With DFT-LDA, we obtain for tetragonal P42/nmc ZrO<sub>2</sub> with N occupying 3.12% of anion sites and compensating V_O on 1.56% of O sites (Zr<sub>32</sub>O<sub>61</sub>N<sub>2</sub> supercell in its lowest-energy orientation, clamped to the -2% biaxially strained (001) plane of the polar phase) (remark: not checked against measurements) a short lattice constant of the pseudocubic cell of 4.920 angstrom, an intermediate pseudocubic lattice constant of 5.104 angstrom and a maximum pseudocubic lattice parameter of 5.114 angstrom.